Simulation summary

| crystal | system | theory | remark | vertical offset Δz from the highest non-H atom of the pre-adsorption surface [angstrom] |
|---|---|---|---|---|
| clean (001)-oriented monoclinic HfO$_{2}$ surface | F atom (bonded to Mo; F-Mo 1.81 Å; one of 2 alike) of intact adsorbed MoF6, at a coverage of 0.95/nm² | r²SCAN+rVV10 | the surface is metastable, as it has a lower form; partly dissociated, with a bond stretched by over 18%; at best metastable, as a reacted form is lower; a bond of the surface opens | 2.0 |
| pristine (10-10)-oriented slab of wurtzite-phase ZnO | Cl atom (bonded to 2 Zn of the surface; Cl-surface Zn 2.20 to 2.52 Å) of the adsorbed product of the step TiCl3* → TiCl2* + Cl* (earlier: TiCl4 dissociates at its bond to Cl), at a coverage of 0.75/nm² | r²SCAN+rVV10 | the product may have lower forms | 1.9 |
| bare NiSi(010), in the setting Pnma, whose b is the shortest axis | Si atom (bonded to 2 H and 2 N, and to 2 Ni of the surface) of intact adsorbed SiH2(NEt2)2, coverage 0.44 per nm² | r²SCAN+rVV10 | the thin slab distorts; the surface is metastable, as it has a lower form | 2.0 |
| hydroxylated α-Al2O3(0001), with 15.3 bridging OH per nm² | C atom (in C10H14IrO4; bonded to O and 2 C; C-O 1.25 Å, C-C 1.42 to 1.52 Å; one of 2 alike) of the adsorbed product of the step O-H* + Ir(acac)3 → O-Ir(acac)2* + Hacac, coverage 0.73 per nm² | r²SCAN+rVV10 | the product may have lower forms | 3.5 |
| pristine (010) facet of β-phase Ga$_{2}$O$_{3}$ | F atom (bonded to C; F-C 1.33 Å; one of 3 alike) of intact adsorbed hexafluoroacetylacetone (enol), at a coverage of 0.73/nm² | r²SCAN+rVV10 | the surface is metastable, as it has a lower form; at best metastable, as a reacted form is lower; a bond of the surface opens | 3.8 |
| pristine anatase TiO$_{2}$(101) | F atom (bonded to Mo; F-Mo 1.84 Å; one of 2 alike) of intact adsorbed MoF6, at a coverage of 0.86/nm² | r²SCAN+rVV10 | at best metastable, as a reacted form is lower | 3.3 |
| bare, unpassivated (100) TiN | O atom (in C11H10Co2O5; bonded to C, and to Ti of the surface; O-C 1.19 Å, O-surface Ti 2.28 Å; one of 3 alike) of the adsorbed product of the step CCTBA → CO* + C11H10Co2O5* (CCTBA dissociates at its Co-C bond), at a coverage of 0.86/nm² | r²SCAN+rVV10 | the product may have lower forms | 2.2 |
| clean (0001) surface of hexagonal La$_{2}$O$_{3}$ | F atom (in C4F3; bonded to C; F-C 1.33 Å) of reacted hexafluorobutadiene (split into 3 × F (on La) and C4F3 (on La and O)), at a coverage of 0.83/nm² | r²SCAN+rVV10 | other products may be lower | 3.3 |